Simulation summary

* beta-MoB: DFT-r2SCAN computed bandgap 0.00 eV [measured: band gap = 0 eV (β, metallic, no gap)]
* MnC4N4H20Te2 [C2/c]: DFT-HSE06 computed bandgap 2.32 eV
* CsBiO2 [C2/c]: DFT-HSE06 computed bandgap 3.35 eV
* orthorhombic ZrSrO3 [#62]: DFT-HSE06 computed bandgap 5.31 eV